DFT results

Task: estimate the rev-vdW-DF2 with HSE06 band edges result for interstitial ruthenium in zinc telluride (each chemical potential set to the energy per atom of the pure element) (remark: a lower state may be missing; not checked against measurements).
Answer: formation energy (EF = Eg/2) 3.29 eV and favored charge state for the Fermi level at the gap center 0.00 e

Q: What does r²SCAN+rVV10 give for antipolar orthorhombic (Pbca) HfO2 with La on 6.25% of the cation sites, Al on 6.25% of the cation sites and compensating vacancies on 3.12% of the O sites (stress-free, one quasi-random Hf28La2Al2O62 cell)?
A: The mean Bader charge on La atoms is 2.14 e, the mean Bader charge on Hf atoms is 2.72 e, the mean Bader charge on Al atoms is 2.59 e and the mean Bader charge on O atoms is -1.38 e.

Q: What does r²SCAN+rVV10 give for a loss peak (mostly the Ge-H stretch of GeH bonded to three Ge) in the infrared difference spectrum (after less before, reacting groups only, field normal to the surface, 20 cm-1 line width) of the step Si2H6(g) → Si2H5* + H* (at two bonded surface atoms (bare Ge and bare Ge)) on Ge(110) covered with hydrogen except at the reacting site (1.4 nm² supercell) (remark: the product may have lower forms)?
A: The harmonic wavenumber is 2021 cm-1.

Q: What does transition-state theory on r²SCAN+rVV10 give for tetrakis(dimethylamido)hafnium adsorbed on a full inhibitor layer of trimethoxy(phenyl)silane (bound by SiPh(OMe)3 + H* → SiC8H11O2* + CH4O; 2.1 per nm²), less one molecule per cell, on OH-terminated amorphous SiO2 (4.1 OH nm⁻²) (1.45 nm² surface unit cell) (remark: not checked against measurements; one patch of a glass that a learned potential made; the reference layer relaxed to a lower form; the slab has a lower form; with estimated vibrations)?
A: The activation energy of non-dissociative desorption at 250 °C (Arrhenius) is 0.90 eV, the log10 of the prefactor of molecular desorption in s⁻¹ at 250 °C is 19.1, the log10 of the rate constant for non-dissociative desorption in s⁻¹ at 150 °C is 8.4, the log10 of the rate constant for non-dissociative desorption in s⁻¹ at 250 °C is 10.4 and the log10 of the rate constant for non-dissociative desorption in s⁻¹ at 350 °C is 11.8.

Q: What does ωB97M-V/SMD//B3LYP-D4 give for the second intermediate in the aqueous cleavage of the Si-O bond of Si(OPO(OH)2)(OSiH3)2-OSiH3 (a cluster model of SiO2) by water (helped by H3PO4) (3 further explicit waters, etchant at 1 mol/L, associative path; at this point: adduct)?
A: The Wiberg bond index of the Si–O bond to the leaving group is 0.69, the partial charge on the central Si from IAO population analysis is 1.88 e and the intrinsic atomic orbital (IAO) charge of the departing oxygen is -1.01 e.

Q: What does scalar-relativistic MP2 give for the F + Nb system (two neutral atoms in free space) (lowest-lying state found, unrestricted orbitals) (remark: unlike r2SCAN's)?
A: The Nα − Nβ at R = 0.7 Å is 0.00, the Nα − Nβ at R = 1.1 Å is 2, the Nα − Nβ at R = 1.2 Å is 2 and the Nα − Nβ at R = 1.5 Å is 2.

Q: What does RPBE on rev-vdW-DF2 geometries give for one Nb atom on a substrate-free 1H-TaS2 single layer with an isolated S vacancy in the upper atomic plane of S (remark: not checked against measurements; from below, a trap on the path costs more to leave)?
A: The through-sheet diffusion barrier from above, starting at the landing site is 2.26 eV and the penetration barrier from below, relative to the landing site is 2.08 eV.

Task: estimate the ωB97X-D3(BJ) result for the gas-phase reaction MoOCl4 + Si(OCH3)(OSiH3)3 → MoO(OSi(OSiH3)3)Cl3 + CH3Cl (second reactant: a molecular model of a methoxy group; surface modeled: silica).
Answer: new C–Cl bond length in the second product 1.77 Å, Mayer bond order of the new C-Cl bond in the second product 0.97 and Hirshfeld charge of the carbon atom in the second product -0.08 e